formula & symmetry & case & theory & remark & E$_{surf}$ [J m⁻²] \\
\hline
Sc$_2$SeS$_2$ (010) surface & C2/m & - & r²SCAN & - & 0.6 \\
Sr$_5$Sn$_2$N$_6$ (110) surface & C2/c & - & r²SCAN & - & 0.9 \\
Sc$_6$FeSb$_2$ (10$\bar{1}$0) surface & P$\bar{6}$2m & - & r²SCAN & - & 1.1 \\
V$_3$GeC (130) surface & Cmcm & - & r²SCAN & - & 1.8 \\
Y$_4$SiC$_2$ (130) surface & Cmcm & - & r²SCAN+rVV10 & - & 1.2 \\
Sc$_3$PdAl$_3$Ge$_2$ (10$\bar{1}$0) surface & P$\bar{6}$2m & - & r²SCAN+rVV10 & - & 1.4 \\
silver antimony ditelluride (11$\bar{2}$3) surface & R$\bar{3}$m & - & r²SCAN+rVV10 & perhaps lowered by a distortion & 0.5 \\
double perovskite Ba$_2$MnMoO$_6$ (110) surface & Fm$\bar{3}$m & - & r²SCAN+U & - & 0.9 \\
SrLaInO$_4$ (210) surface & Pnma & - & r²SCAN & - & 1.0 \\
ZrTi$_2$ (0001) surface & P6/mmm & - & r²SCAN & - & 2.0 \\
Hf$_5$CSb$_3$ (11$\bar{2}$2) surface & P6$_3$/mcm & - & r²SCAN & - & 1.2 \\
HfPdGa2 & Pnma & (112) surface & r²SCAN & - & 1.7 \\
MoZn$_3$ (111) surface & Pm$\bar{3}$m & - & r²SCAN & - & 2.0 \\
TaPd$_{12}$Sn$_3$ (114) surface & P4/mmm & - & RPBE & - & 1.1 \\
Zn$_4$Te$_3$Se (100) surface & P$\bar{4}$3m & - & r²SCAN & - & 0.5 \\
Gd$_2$Pd$_2$Cd (210) surface & P4/mbm & - & r²SCAN & - & 1.2 \\
AlC$_4$N$_2$H$_4$Br$_3$ (10$\bar{1}$) surface & C2/c & - & r²SCAN+D4 & - & 0.1 \\
SrLaPt$_8$B$_2$ (10$\bar{1}$2) surface & P6/mmm & - & r²SCAN & - & 1.6 \\
HoSc2Fe9 & R-3m & (10-11) surface & r²SCAN & - & 2.0 \\
KNaCl$_2$ (10$\bar{1}$4) surface & R$\bar{3}$m & - & r²SCAN & - & 0.2 \\
WPd$_7$ (111) surface & Fm$\bar{3}$m & - & r²SCAN & - & 1.6 \\
KHgSb (11$\bar{2}$4) surface & P6$_3$/mmc & - & r²SCAN & - & 0.3 \\
TiNb$_3$Al$_2$C$_2$ (0001) surface & P3m1 & - & r²SCAN & - & 2.3 \\
V$_2$WMo (331) surface & Fm$\bar{3}$m & - & r²SCAN & - & 3.2 \\
In$_4$GeS$_3$ (105) surface & I4/mmm & - & r²SCAN & - & 0.4 \\
BiMg$_2$O$_4$ (110) surface & C2/m & - & r²SCAN & - & 0.4 \\
CuAuSn (001) surface & I4/mmm & - & r²SCAN & - & 0.8 \\
zinc fluorozirconate (01$\bar{1}$2) surface & R$\bar{3}$ & - & r²SCAN & may be polar & 1.8 \\
HgInAsSe & R3m & (10-11) surface & r²SCAN & - & 0.5 \\
MnFe$_5$Al$_6$ (132) surface & Cmmm & - & r²SCAN & - & 1.7 \\
Li2Ti4O9 & P-3c1 & (01-13) surface & r²SCAN & - & 1.1 \\
Ni$_5$B$_2$ (311) surface & C2/c & non-spin-polarized & r²SCAN & - & 2.5 \\